With PBEsol, we obtain for GePbCSn (P3m1, trigonal) a theoretical density of 7.755 g/cm3, an average nearest-neighbor distance of 2.355 Å, an a of 3.459 Å, a lattice constant c of 8.481 Å and a mean radius of the first coordination shell around the lead site of 2.372 Å.
With PBEsol, we obtain for Hf3SiO8 (Pmmm, orthorhombic) a theoretical density of 9.644 g/cm3, an average nearest-neighbor distance of 2.057 Å, an a of 3.552 Å, a length of lattice vector b of 4.920 Å, a lattice constant c of 6.812 Å and an avg. NN distance at the Si site (8 neighbors) of 2.033 Å.
Calculations on InCu (Pm-3m, cubic) with PBEsol yield a theoretical density of 8.876 g/cm3, an average nearest-neighbor distance of 2.788 Å, an a of 3.219 Å and a minimum distance from Cu to any other atom of 2.788 Å.
With PBEsol, we obtain for V2Se5 (Pmmn, orthorhombic) a theoretical density of 4.753 g/cm3, an average nearest-neighbor distance of 2.365 Å, an a of 4.824 Å, a length of lattice vector b of 15.26 Å, a lattice constant c of 4.717 Å and a minimum distance from V to any other atom of 2.303 Å.
Calculations on CoFe3 (P4/mmm) with PBEsol yield a theoretical density of 8.530 g/cm3, an average nearest-neighbor distance of 2.427 Å, an a of 2.803 Å, a lattice constant c of 5.613 Å and an avg. NN distance at the Co site (8 neighbors) of 2.425 Å.
With PBE+D3(BJ), we obtain for WNbO4 (P-6m2, hexagonal) a theoretical density of 7.941 g/cm3, an average nearest-neighbor distance of 2.061 Å, an a of 2.895 Å, a lattice constant c of 9.817 Å and an avg. NN distance at the O site (3 neighbors) of 2.061 Å.
Calculations on MnScSr2O5F (Pmmm, orthorhombic) with PBEsol (remark: not the ground state) yield a theoretical density of 5.112 g/cm3, an average nearest-neighbor distance of 2.069 Å, an a of 3.935 Å, a length of lattice vector b of 3.943 Å, a lattice constant c of 7.832 Å and an avg. NN distance at the Sc site (6 neighbors) of 2.003 Å.
In experiments on Nb (Im-3m), the density is 8.57 g/cm³ (bc cubic, 293 K) and a = 3.3 Å (293 K, X-ray diffraction). With LDA, we obtain for Nb (Im-3m) a theoretical density of 9.018 g/cm3, an average nearest-neighbor distance of 2.812 Å, an a of 3.246 Å and an avg. NN distance at the Nb site (8 neighbors) of 2.812 Å.
With PBE, we obtain for NbCrPbSrO6 (F-43m, cubic) ((001) biaxial strain, ε = -2.25%) a theoretical density of 7.248 g/cm3, an average nearest-neighbor distance of 2.117 Å, a shortest Pb–X distance (X in the first shell) of 2.753 Å, a maximum first-shell Pb–neighbour separation r_max of 2.809 Å and a strain along the (001) plane normal of 1.672 %.
Calculations on Sr3Si2P4 (C2/c, monoclinic) with r2SCAN yield a theoretical density of 3.250 g/cm3, an average nearest-neighbor distance of 2.521 Å, an a of 9.042 Å, a length of lattice vector b of 16.42 Å, a lattice constant c of 7.216 Å and an interaxial angle β in the conventional cell of 122.3 deg.
Calculations on MoWGe2 (P21) with r2SCAN yield a theoretical density of 11.48 g/cm3, an average nearest-neighbor distance of 2.490 Å, an a of 4.974 Å, a length of lattice vector b of 4.970 Å, a lattice constant c of 4.976 Å and an interaxial angle β in the conventional cell of 90.07 deg.
Calculations on HfNbCN (R3m) with PBE yield a theoretical density of 10.66 g/cm3, an average nearest-neighbor distance of 2.246 Å, an a of 3.194 Å, a lattice constant c of 15.74 Å and an avg. NN distance at the Nb site (6 neighbors) of 2.252 Å.